Computed values

crystal; system; functional; remark; result
amorphous SiO2 with a surface OH density of 4.1 nm⁻²; "C atom (in a molecule with no bond to the surface; bonded to 2 H and 2 C; one of 2 alike) of intact adsorbed BuOH, coverage 0.69 per nm²"; r²SCAN ΔSCF on r²SCAN+rVV10 geometries; "not checked against measurements; one small patch, and a learned potential made the glass; the surface is metastable, as it has a lower form"; "core-level C 1s binding-energy shift (relative to C bonded to 2 H and 2 C in gaseous BuOH, a mean over 2 such atoms) -0.73 eV; initial-state part of the C 1s shift (relative to C bonded to 2 H and 2 C in gaseous BuOH, a mean over 2 such atoms) 0.09 eV; final-state (screening) part of the C 1s shift (relative to C bonded to 2 H and 2 C in gaseous BuOH, a mean over 2 such atoms) -0.82 eV"
clean NiSi(010) (Pnma setting, b the shortest axis); "C atom (in CH3; bonded to 3 H, and to Si of the surface) of reacted Pt(MeCp)Me3 (split into C2H6Pt (on Ni and Si), C6H7 (on Ni and Si) and CH3 (on Si)), coverage 0.89 per nm²"; RPBE ΔSCF on r²SCAN+rVV10 geometries; "not checked against measurements; the thin slab distorts; the surface is metastable, as it has a lower form; other products may be lower"; C 1s XPS chemical shift vs. C bonded to 3 H and Pt in gas-phase (MeCp)PtMe3 (adsorbate-free surface work function added) -1.09 eV
bare monoclinic HfO2(-111); C atom (bonded to 2 H, C and S) of intact adsorbed BuSH, coverage 0.76 per nm²; r²SCAN ΔSCF on r²SCAN+rVV10 geometries; not checked against measurements; "core-level C 1s binding-energy shift (relative to C bonded to 2 H, C and S in gaseous BuSH) -0.50 eV; initial-state part of the C 1s shift (relative to C bonded to 2 H, C and S in gaseous BuSH) 0.85 eV; final-state (screening) part of the C 1s shift (relative to C bonded to 2 H, C and S in gaseous BuSH) -1.35 eV"
pristine Ta(110); "C atom (in C2H6Ga; bonded to 3 H and Ga) of the adsorbed product of the step GaMe3 → GaMe2* + Me*, coverage 0.81 per nm²"; RPBE ΔSCF on r²SCAN+rVV10 geometries; "not checked against measurements; the product may have lower forms"; ΔBE(C 1s) vs. C bonded to 3 H and Ga in GaMe3(g) (adsorbate-free surface work function added) -1.24 eV